## a shorted capacitor of polar (Pca21) Hf0.5Zr0.5O2 (001) between Ti-ended TiN(111) electrodes, 8 cation planes thick, ordered alloy, rock-salt TiN strained to fit the film, abrupt single-domain model, polarization counted from cubic fluorite, with La in place of all the outermost cations and 1/2 O removed for each outermost cation at its top interface
PBEsol on r2SCAN+rVV10 geometries results
remark: not checked against measurements; sensitive to spin
Δ[(φn,top + φn,bottom)/2] between polarization states (up − down): -0.12 eV

## a shorted capacitor of polar (Pca21) Hf0.5Zr0.5O2 (001) between RuAl(110) electrodes, 8 cation planes thick, ordered alloy, CsCl-type RuAl strained to fit the film, abrupt single-domain model, polarization counted from cubic fluorite, with 1/2 F added for each outermost cation at its top interface
r2SCAN+rVV10 results
remark: not checked against measurements
Δ[(φn,top + φn,bottom)/2] between polarization states (up − down): 0.31 eV
Eup − E_down per unit area: -0.35 J/m^2
top-electrode bias that makes the up and down polarization states degenerate, to first order: 0.30 V

## short-circuited Au(001)/PbZr0.5Ti0.5O3(001)/Au(001) capacitor with a tetragonal P4mm film, 16 cation planes thick, ending in (Zr,Ti)O2 below and PbO above, ordered alloy, fcc Au strained to fit the film, abrupt single-domain model
TASK on r2SCAN+rVV10 geometries results
remark: not checked against measurements; sensitive to the k-mesh
Δ[(φn,top + φn,bottom)/2] between polarization states (up − down): -0.14 eV

## a shorted capacitor of polar (Pca21) HfO2 (111) between Ru(0001) electrodes, 6 cation planes thick, hcp Ru strained to fit the film, abrupt single-domain model, polarization counted from cubic fluorite, with 1/2 O removed for each outermost cation at its top interface
r2SCAN+rVV10 results
remark: not checked against measurements
Δ[(φn,top + φn,bottom)/2] between polarization states (up − down): -0.21 eV
Eup − E_down per unit area: -0.12 J/m^2
top-electrode bias that makes the up and down polarization states degenerate, to first order: 0.19 V

## short-circuited IrO2(100)/Pca2_1-Hf0.5Zr0.5O2(001)/IrO2(100) heterostructure with each electrode terminated by its O plane, 8 cation planes thick, ordered alloy, rutile IrO2 strained to fit the film, abrupt single-domain model, polarization counted from cubic fluorite, with 1/2 O removed for each outermost cation at its top interface
TASK on r2SCAN+rVV10 geometries results
remark: not checked against measurements; an electrode reconstructed
Δ[(φn,top + φn,bottom)/2] between polarization states (up − down): 0.85 eV

## short-circuited Mo(110)/wurtzite Al0.67Sc0.33N(0001)/Mo(110) capacitor, 8 cation planes thick, ordered alloy with zigzag chains of the rarer cation, bcc Mo strained to fit the film, single domain, with Ti in place of the metal of the electrode's first plane at its top interface
r2SCAN+rVV10 results
remark: not checked against measurements; an interface reacted
Δ[(φn,top + φn,bottom)/2] between polarization states (up − down): -0.02 eV
top-electrode bias that makes the up and down polarization states degenerate, to first order: -0.45 V

## PbZr0.5Ti0.5O3(001) thin-film capacitor (polar tetragonal P4mm phase) with Ir-terminated IrAl(001) electrodes at zero bias (short circuit), 16 cation planes thick, ending in (Zr,Ti)O2 below and PbO above, ordered alloy, CsCl-type IrAl strained to fit the film, abrupt single-domain model
PBEsol on r2SCAN+rVV10 geometries results
remark: not checked against measurements; the electrode is strained by up to 5.7%; sensitive to the k-mesh; carriers spilled into the film in r2SCAN+rVV10, so barriers and fields reflect a pinned band edge, not the interface
Δ[(φn,top + φn,bottom)/2] between polarization states (up − down): 0.55 eV

## short-circuited TiN(111)/Pca2_1-HfO2(001)/TiN(111) heterostructure with each electrode terminated by its Ti plane, 8 cation planes thick, rock-salt TiN strained to fit the film, abrupt single-domain model, polarization counted from cubic fluorite, with 1 O added for each outermost cation at its top interface
PBEsol on r2SCAN+rVV10 geometries results
remark: not checked against measurements
Δ[(φn,top + φn,bottom)/2] between polarization states (up − down): -0.40 eV
Eup − E_down per unit area: -0.44 J/m^2

## a shorted capacitor of polar (Pca21) Hf0.5Zr0.5O2 (111) between Ru(0001) electrodes, 6 cation planes thick, ordered alloy, hcp Ru strained to fit the film, abrupt single-domain model, polarization counted from cubic fluorite, with Mo in place of the metal of the electrode's first plane at its top interface
RPBE on r2SCAN+rVV10 geometries results
remark: not checked against measurements
Δ[(φn,top + φn,bottom)/2] between polarization states (up − down): -0.07 eV
Eup − E_down per unit area: 0.09 J/m^2

## PbTiO3(001) thin-film capacitor (polar tetragonal P4mm phase) with Ni-terminated NiAl(001) electrodes at zero bias (short circuit), 16 cation planes thick, ending in TiO2 below and PbO above, CsCl-type NiAl strained to fit the film, abrupt single-domain model
r2SCAN+rVV10 results
remark: not checked against measurements; carriers spilled into the film in r2SCAN+rVV10, so barriers and fields reflect a pinned band edge, not the interface
Δ[(φn,top + φn,bottom)/2] between polarization states (up − down): 0.52 eV
top-electrode bias that makes the up and down polarization states degenerate, to first order: 0.42 V

## a shorted capacitor of wurtzite Al0.67Sc0.33N (0001) between Ru(0001) electrodes, 8 cation planes thick, ordered alloy with zigzag chains of the rarer cation, hcp Ru strained to fit the film, abrupt single-domain model, with 1/3 N added for each outermost cation at its top interface
r2SCAN+rVV10 results
remark: not checked against measurements
Δ[(φn,top + φn,bottom)/2] between polarization states (up − down): -0.20 eV
Eup − E_down per unit area: -1.16 J/m^2
top-electrode bias that makes the up and down polarization states degenerate, to first order: 0.54 V